Simulation summary

tetragonal LiCdAl3Sb4 in P-42m was studied in r2SCAN+rVV10 with the gap of HSE06, with independent particles, where its 365 nm k value of the film equals 1.74 and its n_film(365 nm) equals 4.78.
Within r2SCAN with the gap of HSE06, with independent particles, LiSrAlSb2 in P2/m is found to have a 365 nm k value of the film of 2.09 and a n_film(365 nm) of 3.79.
Within r2SCAN with the gap of HSE06, with independent particles, tetragonal LiCaTiTaO6 in P4_2/n is found to have a 365 nm k value of the film of 0.00 and a n_film(365 nm) of 2.44.
tetragonal Ba6Bi3O2 in I4/mmm was studied in r2SCAN, with independent particles, where its 365 nm k value of the film equals 1.29 and its n_film(365 nm) equals 2.67.